Ca$_3$PdGa$_3$Ge$_2$ [P$\bar{6}$2m, no. 189]; LAK; calculated band gap 0.00 eV
LiMnBi [P4/nmm]; TPSSh; calculated band gap 1.07 eV
VWZr$_2$C$_4$ [R$\bar{3}$m, no. 166]; DFT-LDA; calculated band gap 0.00 eV
Hf$_3$SiO$_8$ [I$\bar{4}$2m, no. 121]; DFT (PBEsol); calculated band gap 4.54 eV
Sn$_3$PtS$_6$Se$_2$ [P3m1, no. 156]; HLE17; calculated band gap 0.54 eV
TiGeO$_4$ [I$\bar{4}$m2, no. 119]; PBEsol+SOC; calculated band gap 2.40 eV
orthorhombic IrSi, +1.5% biaxial strain in the (001) plane; DFT (PBEsol); calculated band gap 0.00 eV
PtTi [P2$_1$3, no. 198]; r2SCAN meta-GGA; calculated band gap 0.00 eV